Computed values

When O interstitial near the amorphous HfO2/amorphous In3GaZn2O8 interface (at a depth of 5.1 Å in amorphous HfO2 from interface 1, bonded to 3 Hf + 1 O for q = +2 and to 3 Hf for q = -2) is calculated with HSE06 (remark: one site in one model; shallow levels aren't counted; includes a wider rearrangement of the stack; the defect moves or rebonds away from this site), the stable charge state at the a-In3GaZn2O8 VBM is 0.00 e and the stable charge state at the CBM of amorphous In3GaZn2O8 is -2 e.